| crystal | space group | system | measured | method | remark | atomization energy per atom [eV/atom] |
|---|---|---|---|---|---|---|
| Re2C | No. 194 | - | - | DFT (r2SCAN) | - | 7.55 |
| vacancy-ordered double perovskite Cs2SnI6 | - | - | - | r2SCAN+rVV10 | - | 2.61 |
| CsSnI3 | No. 62 | - | - | DFT (r2SCAN) | it relaxed far from the starting structure | 2.61 |
| zinc-blende BeS | F-43m | on the r2SCAN structure | cohesive energy = 200 kcal/mol (four-coordinate structure) | RPA | - | 4.29 |
| LuCo3 | No. 166 | - | - | r2SCAN+rVV10 | - | 5.05 |
| rock-salt RbF | - | single point on the r2SCAN geometry | cohesive energy = 3.55 eV per atom | diffusion Monte Carlo | - | 3.70 |
| Ti2Ga | No. 194 | - | - | DFT (r2SCAN) | - | 4.53 |
| CrS | C2/c | - | CrS (phase not stated): cohesive energy = 824 kJ/mol (heats of formation) | DFT (r2SCAN) | - | 4.10 |
| Cs2ZnGe3Te8 | No. 19 | - | - | r2SCAN+rVV10 | - | 3.02 |
| FeGe(OH)6 | P1 | - | - | r2SCAN+rVV10 | - | 4.17 |
| YNiAl2 | Cmcm | - | - | r2SCAN+rVV10 | - | 4.86 |
| sinoite (Si2ON2) | - | - | - | DFT (r2SCAN) | - | 6.17 |
| c-BAs | - | - | - | r2SCAN+rVV10 | - | 4.80 |
| YbAgGe | P-62m | - | - | r2SCAN+rVV10 | - | 3.75 |
| Pd2MnSn | Fm-3m | - | - | DFT (r2SCAN) | - | 4.19 |
| Ag2CrO4 | Pnma | - | - | DFT (r2SCAN) | - | 4.11 |
| kosmochlor (NaCrSi2O6) | - | - | - | r2SCAN+rVV10 | - | 5.98 |
| delta-MoN | No. 186 | - | - | DFT (r2SCAN) | - | 5.71 |
| Sc5Pb3 | No. 193 | single point on the r2SCAN geometry | - | RPA | - | 4.14 |
| BaB6 | No. 221 | - | - | DFT (r2SCAN) | - | 6.08 |
| pyrite-type PtSb2 | No. 205 | - | - | DFT (r2SCAN) | - | 4.12 |
| Pb4V2O4(Se2O5)(SeO3)4 | No. 43 | - | - | DFT (r2SCAN) | - | 4.25 |
| Fe2P-type Pd2Si | - | single point on the r2SCAN geometry | - | RPA | - | 4.55 |
| defect chalcopyrite HgIn2Se4 | - | - | - | DFT (r2SCAN) | - | 2.79 |